Computed values

Within GGA-PBEsol, GeHfO<sub>8</sub>TiZr (space group No. 82) is found to have a formation energy from the elements of -3.06 eV/atom.

Zr2GaBi (space group Amm2) was studied in PET-OMAD-S (machine-learned potential), where its formation energy from the elements equals -0.42 eV/atom.